r²SCAN+U gives tetragonal Na2CoP2O7 a formation energy from the elements of -2.34 eV per atom.
DFT-r2SCAN gives RhPtGa3 in Immm a formation energy from the elements of -0.58 eV per atom.
r²SCAN+rVV10 gives orthorhombic Be1 Cs2 Se2 in Cmmm, No. 65 a formation energy from the elements of -1.18 eV per atom.
r²SCAN+rVV10 predicts that monoclinic Br2 Ce1 I4 Rb2 in C2/m, No. 12 has a formation energy from the elements of -1.64 eV per atom.
DFT-r2SCAN predicts that tetragonal Cu4 La1 Zn8 in I4/mmm, No. 139 has a formation energy from the elements of -0.20 eV per atom.
DFT-r2SCAN predicts that triclinic Ag1 Cu1 F8 Pd2 in P-1, No. 2 has a formation energy from the elements of -1.46 eV per atom.
r²SCAN+rVV10 gives monoclinic C2 F1 K1 O4 Sn1 in P21/c, No. 14 a formation energy from the elements of -1.68 eV per atom.
r²SCAN+rVV10 gives monoclinic La1 Se6 Sr5 in C2/m, No. 12 a formation energy from the elements of -2.34 eV per atom.